Sc2WBiO8 (Cmmm), neutral Bi-on-Sc antisite, 24-atom cell, from the pure elements by PBEsol -> formation energy 6.66 eV
SnGe13 (P1), neutral Ge interstitial, 28-atom cell, Sn-rich by PBEsol (remark: doubtful: this method may have relaxed the cell to another structure than the given one) -> formation energy 2.98 eV